{"compound": "InK₂NaSb₂", "space_group": "#64", "method": "r2SCAN+rVV10", "electrons per atom (filled shells, K 3p)": 6.0, "band centre from the valence band top (filled shells, K 3p) [eV]": -14.69, "electrons per atom (filled shells, In 5s)": 1.2, "band centre from the valence band top (filled shells, In 5s) [eV]": -5.49, "electrons per atom (filled shells, In 5p)": 2.0, "electrons per atom (filled shells, Sb 5s)": 1.6}
{"compound": "MgPt₂Sc", "space_group": "#65", "method": "r²SCAN", "quadrupole coupling size (Mg) [MHz]": 1.75, "highest NQR line (Mg) [MHz]": 0.509}
{"compound": "TlInSnBr4", "space_group": "Cmcm", "method": "r2SCAN+rVV10", "calculated least direct gap with spin-orbit coupling [eV]": 0.94}
{"compound": "Ga₃NiY₄", "space_group": "#25", "method": "r²SCAN", "site moments (Ni) [μB]": 0.11}
{"compound": "Ag₂PbS₄Si", "space_group": "#23", "method": "r²SCAN", "hole mass (along a) [m_e]": 0.31, "hole mass (along b) [m_e]": 0.37, "hole mass (along c) [m_e]": 0.86}
{"compound": "CsSrScBr6", "space_group": "P-31c", "method": "r2SCAN+rVV10", "volume [Å³ per atom]": 40.5}
{"compound": "Ba₂GaIr₂Zn₃", "space_group": "#8", "method": "r²SCAN", "reflectance (450 nm) [%]": 50, "reflectance (550 nm) [%]": 55, "reflectance (633 nm) [%]": 55, "reflectance (650 nm) [%]": 55}
{"compound": "La5Pd5Au2", "space_group": "C2/m", "method": "r²SCAN", "wavelength (dip in reflectance) [nm]": 470, "reflectance (dip in reflectance) [%]": 40}